Calculated properties

Cs2KSnOF5 in I4mm / HSE06 / calculated E<sub>g</sub>^dir 4.715 eV / VRH shear modulus G 15.92 GPa / E<sub>Hill</sub> 40.40 GPa / C<sub>11</sub> 51.13 GPa / C<sub>12</sub> 25.86 GPa / C<sub>13</sub> 16.99 GPa
Ba2Rh2Zn in Immm / r²SCAN / calculated energy gap 0.00 eV
CdSnAs2 in Ama2, +1.5% biaxial strain in the (001) plane / r²SCAN / d<sub>max</sub> from Sn to its first coordination shell 2.738 Å / out-of-plane strain ε<sub>⊥</sub> for the (001) orientation -1.837 %
rhombohedral FeCoF<sub>6</sub> in R-3 / WC (remark: doubtful: it includes the strain energy of another functional's geometry) / formation energy per atom -2.02 eV per atom
WTiPt2 in Cmmm / r²SCAN / density 16.96 g/cm³ / mean nearest-neighbour distance 2.745 Å / a 5.490 Å / unit cell dimension b 8.059 Å / lattice parameter c 2.753 Å / average distance from the Ti site to its 12 nearest neighbors 2.783 Å
trigonal Sn<sub>3</sub>Pt<sub>2</sub>S<sub>10</sub> in P-3m1 / r²SCAN+D3(BJ) / average electron effective mass 0.70 mₑ
trigonal KLiIrCl<sub>6</sub> in P312 / LDA / magnetic moment 0.10 μ_B/atom
monoclinic Ti<sub>3</sub>Al<sub>7</sub> in C2/m / EAM (force field) / mean atomic volume 16.6 Å³/atom